Calculated properties

| Compound | Symmetry | Case | Method | Remark | Result |
|---|---|---|---|---|---|
| surface-hydroxylated m-HfO2(-111) (2.3 OH_t and 2.3 OH_br per nm²) | - | N atom (in C16H40N4Ta; bonded to 2 C and Ta; one of 2 alike) of reacted Ta(NtBu)(NEt2)3 (turned into C16H40N4Ta (with H from the slab, on O)), adsorption density 0.57 nm⁻² | r²SCAN on r²SCAN+rVV10 geometries | other products may be lower | initial-state Bader charge of N (no core hole) -1.25 e; final-state partial charge on N from Bader analysis, including the charge of the core hole -1.18 e; screening electrons gained by the adsorbate with the core hole (Bader count, which overstates charge transfer) 0.12; range (max − min) of N 1s shifts over like atoms in the initial-state approximation 0.19 eV |
| short-circuited capacitor of (001)-oriented monoclinic HfO2 (space group P21/c) with (0001)-oriented ruthenium electrodes | - | 8 cation planes thick, clamped to the polar phase's lattice, twofold axis a along the polar phase's long axis, hcp Ru strained to fit the film, abrupt single-domain model | HSE06 band edges on the r²SCAN+rVV10 line-up | this method missed its lab check; the electrode is strained by up to 6.4% | n-type Schottky barrier height ΦBn (mean of the two interfaces) 1.85 eV; EF − E_VBM (mean of both interfaces) 3.90 eV |
| gas-phase dissociative ionization e⁻ + BH(iPr)2 → BH(iPr) + iPr⁺ + 2 e⁻ | - | - | PBE0-D3(BJ)//ωB97X-D3(BJ) | not checked against measurements | thermochemical threshold at 0 K 11.34 eV |
| bare Ni(111) facet | - | reaction SiMe3(NMe2) → SiMe3* + NMe2* (dissociative adsorption), A = 0.83 nm² per surface cell | rev-vdW-DF2//r²SCAN+rVV10 | r2SCAN+rVV10 missed its lab check on barriers; a lower path may exist; other bonds change too; the saddle covers only part of the step; the saddle may be that of another motion | activation barrier from the adsorbed state 0.97 eV; energy of the transition state above the separated reactants 0.03 eV; reverse barrier 0.94 eV; energetic span δE, max(Ej − Ei) with state j after state i 0.97 eV |
| bare Co(0001) | - | surface Co atom (bonded to 9 Co, and to C of the adsorbate; level with the adsorbate-free surface's top heavy atom) beside intact adsorbed benzotriazole, coverage 1.19 per nm² | r²SCAN on r²SCAN+rVV10 geometries | - | initial-state Bader charge of Co (no core hole) 0.04 e; final-state partial charge on Co from Bader analysis, including the charge of the core hole -0.06 e; ground-state μ_spin(Co) 1.83 μB; Co local magnetic moment (spin part, with core hole) 0.48 μB |
| non-crystalline In–Ga–Zn oxide with [In]:[Ga]:[Zn] = 1:3:2 | - | H atom (of a hydroxyl; nearest O at 0.977 and 1.84 Å; its O has Zn at 1.94 Å (which has 5 O), In at 2.13 Å (4 O)) at interstitial H (charge -1; as a hydroxyl; nearest metals Zn at 2.3 Å, Zn at 2.4 Å, Ga at 2.6 Å, In at 2.6 Å and In at 3.0 Å) | LAK on r²SCAN geometries | such values missed their lab check, which had only other elements; a learned potential made the glass; metals trap two of the electrons, and in HSE06 such forms are almost never as stable as charge +1 | ²H quadrupole coupling constant C_Q 0.249 MHz; asymmetry ηQ of the quadrupole coupling tensor 0.07 |
| elementary step CH3CH(CH3)OH* → CH3C(CH3)OH* + H* on CH2CHCH2-covered Ru(0001) with 2.9 preadsorbed CH2CHCH2 per nm² | - | in-plane cell area 1.02 nm² | optB88-vdW//rev-vdW-DF2 | the same calculation in rev-vdW-DF2 missed its lab check on clean surfaces' barriers | ETS − EIS, with the adsorbed reactant as initial state 1.06 eV |
| reaction Hf(HN(CH3)2)(N(CH3)2)2(NH2)* → Hf(N(CH3)2)2(NH2)* + HN(CH3)2* on Hf/N-terminated HfN(100) | - | - | rev-vdW-DF2 | this method puts whole depositions too far uphill | energy of reaction with all species adsorbed separately -0.03 eV |
| aqueous cleavage of the Si-Si bond of Si(OH)-Si at a corner of a ten-atom cage cut from silicon and capped with H, as on a (111) face (a cluster model of silicon) by F⁻ with NH4⁺ | - | extra explicit H2O: 3, etchant: 1 mol/L, preassociated, mechanism: associative | r²SCAN-D4/SMD//B3LYP-D4 | this method missed its lab check; the change with temperature is unreliable | log10 of the Eyring rate constant per bond (s⁻¹) at 80 °C and 1 M preassociated etchant 1.7 |
| hydrogen-covered (000-1) face of 4H-SiC with bilayer-height steps | - | those unreacted C-H bonds that were held in place (36 per cell) around the step SiH2(g) + H* → SiH3* (at a surface Si atom at a step's edge; with very narrow terraces), in-plane cell area of 2.6 nm² | finite-field PBEsol | not checked against measurements; the product may have lower forms; each bond is taken as a local mode | combined infrared band strength of their stretches following the step, for polarisation normal to the surface 25 km/mol |
| ABC-type thermal Rh ALD on Rh(100) (A = Rh(hfac)(CO)2, B = O3, C = H2) | - | doses: 10 Pa for 2 s then 100 Pa for 10 s then 100 Pa for 10 s, with 5 s purges, hfac: hexafluoroacetylacetonate | a mean-field microkinetic model on r²SCAN+rVV10//rev-vdW-DF2 (worse than guessing on published processes) | this model missed its lab check; the model has no sink for the precursor's carbon, so any that stays limits growth; saturation is unsure, as dense layers rebuild the surface; self-limited growth; the cycles swing, perhaps falsely, and their mean is taken | net Rh deposition per ALD cycle at 200 °C 1.8 atoms/nm² |
| the aqueous equilibrium [Ag(C2O4)(H2O)2]⁻ + C2O4²⁻ ⇌ [Ag(C2O4)2(H2O)]³⁻ + H2O | - | ligand, in any protonation state: oxalate | ωB97M-V/SMD//B3LYP-D4 with 12 explicit outer waters | this method missed its lab check; the method's mean absolute error on like measurements is 2.5 log units | log10 of the association constant at 25 °C -1.7; standard reaction free energy ΔG° at 25 °C 9.9 kJ/mol |
| rutile GeO2 (P42/mnm) with a 4.17% Si fraction on the Ge sublattice (1.5×10²¹ cm⁻³) | - | periodic dopants in the neutral charge state, lattice vectors of the r2SCAN-relaxed undoped host, spin-orbit effects omitted | HSE06 on r²SCAN geometries | not checked against measurements | Ω_cell × rms electron–dopant matrix element Mkk′ for k and k′ 0.73 Å⁻¹ apart at 1.54 eV from the band edge 41 eV Å³ |
| W_Zn-doped Zn2SnO4 (P4122) at 6.25% site fraction, 1.5×10²¹ W/cm³ | - | r2SCAN cell dimensions of the dopant-free crystal, periodic neutral dopants on 6-coordinate sites with O ligands, local point group 2, spin-orbit effects excluded | DFT (r2SCAN) | the same calculation in HSE06 missed its lab check | calculated bandgap shift upon doping, measured between the host-like band edges 0.034 eV |
| threefold-coordinated Ga atom with one dangling bond and three N neighbours, near the interface between SiO2 and the polar faces of Al0.25Ga0.75N | - | 0.6 Å into the Al0.25Ga0.75N from interface 1, the metal face, (0001), of Al0.25Ga0.75N against SiO2, total charge 0, reaction: among the atoms of Ga-H + HF, a step that breaks Ga-H and F-H and forms Al-F and H-H | RPBE + transition-state theory with a kT/h prefactor | one path at one site in one model; a more direct path may be much lower; an end point may not be fully relaxed; not checked against measurements | base-10 logarithm of the reverse rate constant (s⁻¹) including zero-point energy at 125 °C 3.8; base-10 logarithm of the reverse rate constant (s⁻¹) including zero-point energy at 400 °C 7.8 |
| a-InZnO (In:Zn = 2:1) | - | O atom (bonded to 2 In and 2 Zn; 3.79 Å from the defect) at an O vacancy (charge 0; the missing O was bonded to 3 In and 1 Zn; nearest metals Zn at 1.8 Å, In at 1.8 Å, In at 2.5 Å, In at 2.7 Å and Zn at 3.8 Å) | HSE06 on r²SCAN geometries | such values missed their lab check; a learned potential made the glass | ¹⁷O QCC (C_Q) -3.57 MHz |
| diffusion of the pair of substitutional Mo and a vacancy on Al sites along the (112)[1-10] symmetric tilt grain boundary in θ-CuAl2 | - | - | RPBE | not checked against measurements; the defect's lowest form includes an antisite, and might come apart | E_seg relative to the same defect in bulk CuAl2 (negative = bound) -1.09 eV |
| the gas-phase protolysis RuClF4 + HCl → RuCl2F3 + HF | - | - | ωB97X-D3(BJ) | - | Ru-Cl distance (new bond, first product) 2.20 Å; BO_Mayer(Ru–Cl) of the new bond in product 1 1.15; q_Hirshfeld(Ru) in product 1 0.82 e; H-F bond length in the second product (bond formed by the reaction) 0.93 Å; MBO(H–F) for the new bond in the second product 0.97 |
| aqueous [Sn(C6H6O7)(H2O)] | - | distorted seesaw, singlet, ligand bound by 1 alcohol OH and 2 carboxyl O, protonated at carboxyl O and coordinated alcohol O; ligand, in any protonation state: citrate | B3LYP-D4/C-PCM with no outer waters | - | highest harmonic frequency 3816 1/cm |
| amorphous Ta2O5 with 4.7 OH per nm² | - | reaction O-H* + O-HfCl3* → (O)2HfCl2* + HCl (later ligand exchange; following O-H* + HfCl4 → O-HfCl3* + HCl; the grafted Hf is bonded to two O and one OH of the surface), 1.27 nm² cell | transition-state theory on RPBE//r²SCAN+rVV10 | r2SCAN+rVV10 missed its lab check on barriers; may be largely strain; one patch of a glass that a learned potential made; the products lie above the transition state; this method's largest rise lies between other states | log10(k/s⁻¹) at 100 °C 6.6; log10(k/s⁻¹) at 200 °C 8.0; log10(k/s⁻¹) at 300 °C 8.9; log10(k/s⁻¹) at 400 °C 9.5 |
| reaction Ni(CH2CHCH2)Cp(g) + 5 AlH3(N(CH3)3)(g) → NiAl3(s) + AlH2Cp(g) + AlH2(CH2CHCH2)(g) + 5 N(CH3)3(g) + 11/2 H2(g) | - | - | ωB97M-V with measured sublimation enthalpies and rev-vdW-DF2's formation energy of the solid | this method missed its lab check | ΔH_298K for the reaction -0.78 eV |
| diamond (carbon) | - | magnesium–sulfur defect pair (Mg_C–S_C), charge +1, spin 1/2, about C3v symmetry, nucleus: Mg with 9 C at 1.82 to 2.24 Å and 1 S at 2.16 Å, part of the defect, 1.82 Å from the atom with the most spin | PBEsol on HSE06 geometries | the isotropic part lacks core polarization | A_iso(²⁵Mg) -72.2 MHz; ²⁵Mg axial hyperfine parameter b (A∥ = a + 2b) -0.37 MHz |
| Ni atom dissolved interstitially in amorphous ZnSnO3 | - | EF halfway between the valence and conduction band edges | PBEsol on r²SCAN geometries | not checked against measurements; a learned potential made the glass | equilibrium charge state 2 e |
| diamond cubic Si | Fd-3m | C on Si's site next to Te on Si's site, net spin 1 μB at charge +1 and 0 μB at charge 0 | HISS | such values missed their lab check | Franck–Condon relaxation energy in charge state +1 after a vertical transition from charge state 0 0.16 eV; SHR in charge state +1, from the geometry of charge state 0 4.3; ħω_eff, charge state q = +1, along the +1/0 configuration coordinate 36 meV; Franck–Condon relaxation energy in charge state 0 after a vertical transition from charge state +1 0.16 eV; SHR in charge state 0, from the geometry of charge state +1 4.1; ħω_eff, charge state q = 0, along the +1/0 configuration coordinate 39 meV |
| the first transition state in the aqueous cleavage of the In-O bond of InF2(H2O)-OIn(OH)2(H2O) (a cluster model of In2O3) by HF | - | 3 further explicit waters, etchant at 1 mol/L, a path on which the metal first binds the new group; at this point: In-F forms | ωB97M-V/SMD//B3LYP-D4 | - | Wiberg bond index of the In–O bond to the leaving group 0.38; Wiberg bond order (WBO) of the forming indium–fluorine bond 0.11 |
| (-111)-oriented monoclinic ZrO2 after surface hydroxylation (4.5 × 10¹⁴ OH/cm² in bridging sites) | - | surface Zr atom (bonded to 6 O, and to N of the adsorbate; 1.5 Å below the adsorbate-free surface's top heavy atom) beside intact adsorbed SiH2(NEt2)2, adsorption density 0.75 nm⁻² | HSE06 ΔSCF on r²SCAN+rVV10 geometries | its lab check passed, but had no case like this; a bond of the surface opens; less sure for a transition metal in a compound | Zr 3d5/2 relative binding energy (substrate line set to zero) -0.19 eV |
| beta-gallium sesquioxide | C2/m | nitrogen–vacancy defect pair (N_O–V_Ga), CN(Ga site) = 4 O at 1.84 Å on average, CN(O site) = 3 Ga at 1.87 Å on average, total moment 2 μ_B in the 0 charge state and 1 μ_B in the -1 charge state | DFT (r2SCAN) | one charge is never the lowest (negative U); the host also self-traps holes; such values missed their lab check | emission linewidth at 0 K for hole capture by the -1 charge state 0.47 eV |
| ordered Mg0.75Cd0.25Te | P-43m | hafnium substitutional on magnesium (Hf_Mg), atomically ordered alloy, each species in equilibrium with its pure elemental phase | rev-vdW-DF2 with HSE06 band edges | not checked against measurements | defect formation energy with EF halfway between the VBM and CBM 1.93 eV; preferred defect charge q with the electron chemical potential at mid-gap 2 e |
| β-trisilicon tetranitride | P6_3/m | magnesium–silicon defect pair (Mg_Si–Si_N), charge 0, spin 1/2, on the N site with 3 Si at a mean 1.73 Å, about Cs symmetry, nucleus: Si with 3 N at 1.74 to 1.77 Å and 1 Mg at 2.45 Å, 3.11 Å from the atom with the most spin | hybrid DFT (HSE06) | - | integrated spin magnetization in the atom's Voronoi volume 0.261 electrons; s-projected spin magnetization within the atom's PAW sphere 0.059 electrons; site-projected net spin of p character (PAW sphere) 0.096 electrons; d contribution to the site's PAW-sphere spin magnetisation 0.008 electrons |
| zinc-blende InP | F-43m | interstitial As, neutral, 1 unpaired electron, 1e20 defects/cm³, 300 K, relaxation-time approximation | r²SCAN + T-matrix and Boltzmann transport | this method missed its lab check; leaves out scattering by the defect's spin or reorientation; its structure depends on the supercell's size | frequency below which phonons carry 50% of the heat 0.98 THz; phonon MFP at 50% thermal conductivity accumulation 160 nm |
| As in place of Si at the coincident-lattice interface between the Si-terminated (111) face of NiSi2 and the N-terminated (111) face of TiN | - | solute replacing Si, d = 3.1 Å from the interface plane, solute density 1/0.88 nm⁻², coincidence cell 7:12, twist 10.9°, ε(TiN) = -2.8%, -2.8% | DFT (r2SCAN) | not checked against measurements; an idealized interface, with no sites tried inside the TiN | segregation energy E_seg (zero: solute substituting in bulk NiSi2, negative: bound) -0.55 eV |
| a free-standing (001) film of 10 cation layers cut from α-PbO2-type (Pbcn) SnO2 | - | indexed on a 4.7 × 5.7 × 5.2 Å cell, bare | one-shot HSE06 on r²SCAN+rVV10 orbitals and geometries | this method missed its lab check; the k-mesh can miss a band edge | ionisation potential from the bulk valence band maximum averaged over the two faces 9.13 eV |